{"compound": "Ba₂BiAlS₅", "space_group": "Pnma, No. 62", "method": "Meep, on r2SCAN with the gap of HSE06", "wire-grid PER at 248 nm [dB]": 35.4, "WGP transmission T (λ = 248 nm) [%]": 43}
{"compound": "SrAg2SiSe4", "space_group": "I222", "system": "gap: G0W0, wavelength: 248, period: 100, width: 30, height: 150", "method": "Meep, on r2SCAN with the gap of G0W0 from r2SCAN", "wire-grid PER at 248 nm [dB]": 42.5, "WGP transmission T (λ = 248 nm) [%]": 37}
{"compound": "MgGe₃N₄", "space_group": "P2₁2₁2₁, No. 19", "system": "gap: HSE06, wavelength: 248, period: 100, width: 30, height: 150", "method": "Meep, on r2SCAN+rVV10 with the gap of HSE06", "wire-grid PER at 248 nm [dB]": 18.2, "WGP transmission T (λ = 248 nm) [%]": 55}
{"compound": "Co3RuB5", "space_group": "I41/amd", "system": "gap: HSE06, wavelength: 248, period: 100, width: 30, height: 150", "method": "Meep, on r2SCAN", "wire-grid PER at 248 nm [dB]": 39.4, "WGP transmission T (λ = 248 nm) [%]": 43}
{"compound": "ordered Sn₀.₅Ge₀.₅O", "space_group": "P4mm, No. 99", "method": "Meep, on r2SCAN with the gap of HSE06", "wire-grid PER at 248 nm [dB]": 45.6, "WGP transmission T (λ = 248 nm) [%]": 42}
{"compound": "Nb₂Mo₂O₁₁", "space_group": "P-1, No. 2", "method": "Meep, on r2SCAN+U with the gap of HSE06", "wire-grid PER at 248 nm [dB]": 26.5, "WGP transmission T (λ = 248 nm) [%]": 45}
{"compound": "SnICl", "space_group": "P3m1, No. 156", "method": "Meep, on r2SCAN with the gap of HSE06", "wire-grid PER at 248 nm [dB]": 42.3, "WGP transmission T (λ = 248 nm) [%]": 39}
{"compound": "NaCd2AlTe4", "space_group": "I-42m", "system": "gap: HSE06, wavelength: 248, period: 100, width: 30, height: 150", "method": "Meep, on r2SCAN with the gap of HSE06", "wire-grid PER at 248 nm [dB]": 48.1, "WGP transmission T (λ = 248 nm) [%]": 41}
{"compound": "Rb2NaIn3Te6", "space_group": "Fmmm", "method": "Meep, on r2SCAN+rVV10 with the gap of HSE06", "wire-grid PER at 248 nm [dB]": 55.1, "WGP transmission T (λ = 248 nm) [%]": 40}
{"compound": "Tl₂Ti₂O₇", "space_group": "P2₁/m, No. 11", "method": "Meep, on r2SCAN with the gap of HSE06", "wire-grid PER at 248 nm [dB]": 46.6, "WGP transmission T (λ = 248 nm) [%]": 39}
{"compound": "La₅Ni₂B₂N₅", "space_group": "I4/mmm, No. 139", "method": "Meep, on r2SCAN", "wire-grid PER at 248 nm [dB]": 24.9, "WGP transmission T (λ = 248 nm) [%]": 49}
{"compound": "Li₂Ba₄SrGa₂P₄H₂S₂", "space_group": "Pc, No. 7", "method": "Meep, on r2SCAN with the gap of HSE06", "wire-grid PER at 248 nm [dB]": 41.7, "WGP transmission T (λ = 248 nm) [%]": 43}
{"compound": "La₃NiRh₂P₃", "space_group": "P6₃/mmc, No. 194", "method": "Meep, on r2SCAN", "wire-grid PER at 248 nm [dB]": 31.8, "WGP transmission T (λ = 248 nm) [%]": 44}
{"compound": "VMo₃O₁₁F", "space_group": "P1, No. 1", "method": "Meep, on r2SCAN+U with the gap of HSE06", "wire-grid PER at 248 nm [dB]": 44.7, "WGP transmission T (λ = 248 nm) [%]": 38}
{"compound": "MgTi₂N₃", "space_group": "Immm, No. 71", "method": "Meep, on r2SCAN", "wire-grid PER at 248 nm [dB]": 39.3, "WGP transmission T (λ = 248 nm) [%]": 43}
{"compound": "CuCrO2", "space_group": "R-3m", "system": "gap: G0W0, wavelength: 248, period: 100, width: 30, height: 150", "method": "Meep, on r2SCAN+U with the gap of VASP's G0W0 from r2SCAN", "wire-grid PER at 248 nm [dB]": 38.9, "WGP transmission T (λ = 248 nm) [%]": 43}
{"compound": "CaMgCd2Te4", "space_group": "Pmn21", "method": "Meep, on r2SCAN with the gap of HSE06", "wire-grid PER at 248 nm [dB]": 47.5, "WGP transmission T (λ = 248 nm) [%]": 42}
{"compound": "Sr₄Ca₅MgTe₁₀", "space_group": "R-3m, No. 166", "method": "Meep, on r2SCAN with the gap of HSE06", "wire-grid PER at 248 nm [dB]": 57.5, "WGP transmission T (λ = 248 nm) [%]": 40}
{"compound": "bismuth trioxide", "space_group": "P-42₁c, No. 114", "method": "Meep, on r2SCAN with the gap of HSE06", "wire-grid PER at 248 nm [dB]": 33.8, "WGP transmission T (λ = 248 nm) [%]": 39}
{"compound": "Pt2S3", "space_group": "R-3m", "method": "Meep, on r2SCAN+rVV10", "wire-grid PER at 248 nm [dB]": 17.8, "WGP transmission T (λ = 248 nm) [%]": 42}
{"compound": "Cu₈Co₇AlO₁₆", "space_group": "R-3m, No. 166", "method": "Meep, on r2SCAN+U with the gap of HSE06", "wire-grid PER at 248 nm [dB]": 48.3, "WGP transmission T (λ = 248 nm) [%]": 40}
{"compound": "Sc₆HfTa₂C₆N₃", "space_group": "P-3m1, No. 164", "method": "Meep, on r2SCAN", "wire-grid PER at 248 nm [dB]": 42.6, "WGP transmission T (λ = 248 nm) [%]": 43}
{"compound": "Ag₂InBSe₄", "space_group": "I-4, No. 82", "method": "Meep, on r2SCAN with the gap of HSE06", "wire-grid PER at 248 nm [dB]": 36.4, "WGP transmission T (λ = 248 nm) [%]": 42}
{"compound": "Zn₃HfTi₂N₆", "space_group": "P3m1, No. 156", "system": "gap: HSE06, wavelength: 248, period: 100, width: 30, height: 150", "method": "Meep, on PBEsol with the gap of HSE06", "wire-grid PER at 248 nm [dB]": 45.3, "WGP transmission T (λ = 248 nm) [%]": 39}